{"compound": "cubic antiperovskite Ca₃SbN", "method": "DFT (r2SCAN)", "E_form [eV/atom]": -1.3}
{"compound": "Cs₂Se", "space_group": "P3̄m1", "method": "r²SCAN+rVV10", "E_form [eV/atom]": -1.2}
{"compound": "Sr₃MgCoO₆", "space_group": "R3̄c", "method": "r²SCAN+U", "E_form [eV/atom]": -2.4}
{"compound": "Ca₂Ir₃Si", "space_group": "P6₃/mmc", "method": "DFT (r2SCAN)", "E_form [eV/atom]": -0.7}